{"formula": "RhBi3", "sg": "Pnma", "case": "(101) surface", "xc": "r2SCAN+rVV10", "surface energy [J m⁻²]": 0.41}
{"formula": "Mg6Cu6Be", "sg": "R-3m, No. 166", "xc": "r2SCAN meta-GGA", "magnetic moment per atom [μB/atom]": 0.00}
{"formula": "Cs2ZnInBi2", "sg": "P-4m2, No. 115", "xc": "r2SCAN+rVV10", "crystal elongation from the Wulff construction": 1, "flatness of the Wulff construction": 1.99, "Wulff area fraction of the main facet family [%]": 48, "weighted surface energy γ̄ (Wulff shape) [J m⁻²]": 0.25, "formation energy at a particle size of 5 nm [eV atom⁻¹]": -0.302}
{"formula": "Y6Zr3O13Cl2F2", "sg": "R-3m, No. 166", "xc": "r2SCAN+rVV10", "volume per atom [Å^3/atom]": 13.8}
{"formula": "VIO5", "sg": "P2_1, No. 4", "xc": "r2SCAN+D4", "formation energy from the elements [eV atom⁻¹]": -1.36}
{"formula": "SrSi7N10", "sg": "Pc, No. 7", "xc": "r2SCAN meta-GGA", "B_0 [GPa]": 165}
{"formula": "Al2Hf12Ge26O74(AsO6)(AsO4)", "sg": "P1, No. 1", "xc": "r2SCAN meta-GGA", "density ρ [g/cm^3]": 5.37, "ΔE vs. competing phases [meV/atom]": 89, "cohesive energy E_c [eV atom⁻¹]": 5.72}
{"formula": "Fe12Co9Ge2C6", "sg": "Fm-3m, No. 225", "xc": "DFT (PBEsol)", "density ρ [g/cm^3]": 8.93, "ΔE vs. competing phases [meV/atom]": 2, "total density of states (TDOS) at E_F [per eV per atom]": 0.86}
{"formula": "germanium selenide", "sg": "R-3m, No. 166", "xc": "r2SCAN+rVV10", "magnetic moment per atom [μB/atom]": 0.00}
{"formula": "Mo2SiC", "sg": "P6_3/mmc, No. 194", "xc": "r2SCAN meta-GGA", "volume per atom [Å^3/atom]": 12.8}
{"formula": "TaNb2C2", "sg": "R-3m, No. 166", "case": "hydrogen at an interstitial site", "xc": "r2SCAN meta-GGA", "single-atom hydrogen binding energy in the host [eV]": 0.32, "excess volume of the cell with one added H atom over the pristine cell [Å^3]": 1.8, "change in total magnetic moment of the cell on adding one H atom [Bohr magnetons]": 0.00}
{"formula": "Hf2Zr4Pb2SnC4", "sg": "P3m1, No. 156", "xc": "r2SCAN meta-GGA", "magnetic moment per atom [μB/atom]": 0.00}
{"formula": "RbTaTeO6", "sg": "P-31c, No. 163", "case": "pair: Ta Te", "xc": "a learned potential, in random cells that it relaxed and DFT didn't", "MLIP ordering energy (MLIP-relaxed cells, no DFT relaxation) [meV/atom]": -13}
{"formula": "Cs2PtSe2", "sg": "Immm, No. 71", "xc": "HSE06 hybrid DFT", "calculated smallest valence-to-conduction band separation at the same k-point [eV]": 2.52, "calculated energy gap including spin-orbit interaction [eV]": 2.03}
{"formula": "Ba5YO6", "sg": "C2/m, No. 12", "xc": "r2SCAN+rVV10", "B_0 [GPa]": 86}
{"formula": "Pd2Pt2Cu5Au11(001) surface", "sg": "P4/mmm, No. 123", "xc": "RPBE", "energy of hydrogen adsorption with the revised Perdew–Burke–Ernzerhof (RPBE) functional [eV]": 0.17, "energy of oxygen adsorption with the revised Perdew–Burke–Ernzerhof (RPBE) functional [eV]": 2.72, "ΔE_H* − ΔE_O* (RPBE) [eV]": -2.54}